Simulation summary

RuAl (space group Pm-3m), free-standing 1.04 nm thick (100) film, 7 atomic layers, both faces Al-terminated, with 5.6 F atoms/nm² adsorbed in an ordered layer on the top face
functional: DFT-r2SCAN
remark: not checked against measurements
fluorine adsorption energy ΔE_ads per adatom (referenced to ½ F₂, negative if favorable, without zero-point correction): -4.67 eV